Calculated properties

harmonic transition-state theory on rev-vdW-DF2 run on elementary step H2* → 2H* on Ru(0001) in the presence of 6.9 CH3* per nm², surface cell area 1.02 nm² (remark: this method missed its lab check on clean surfaces' barriers) finished: log10(k_rev/s⁻¹) at 300 °C, per site at unit coverages = 10.4, log10 of the probability of reaction per impinging gas molecule at 300 °C, provided the layer does not block it = 0.0